{"compound": "iridium (Ir)", "space_group": "Fm-3m, no. 225", "system": "(210) surface, stepped surface with (110) terraces, unreconstructed", "method": "r²SCAN+rVV10 on rescaled PBEsol geometries", "remark": "not checked against measurements", "work function [eV]": 5.1, "lab value": "Ir (fcc, Fm-3m): work function 5 eV (single crystal, (210) face, field emission)"}